KRb3Se2Br6Cl6 in R3m, #160 was studied in r2SCAN+D3(BJ) (remark: doubtful: the cell and its end members may not have kept one structure), where its energy of mixing from K2SeBr3Cl3 and Rb2SeBr3Cl3 in the R-3m structure equals 0.411 meV/atom.
Within r2SCAN+D3(BJ), RbK3Se2Br6Cl6 in R3m (remark: doubtful: the cell and its end members may not have kept one structure) is found to have an energy of mixing from K2SeBr3Cl3 and Rb2SeBr3Cl3 in the R-3m structure of 0.336 meV/atom.